Computed values

According to PBEsol on HSE06 geometries, interstitial chlorine neighboring substitutional sulfur in Si (charge 0, spin 1/2, about Cs symmetry, nucleus: Si with 4 Si at 2.35 to 2.36 Å, 5.57 Å from the atom with the most spin) (remark: the isotropic part lacks core polarization) has a ²⁹Si isotropic hyperfine coupling constant of -36.6 MHz and a ²⁹Si anisotropic hyperfine parameter b (with A∥ = a + 2b) of -1.40 MHz.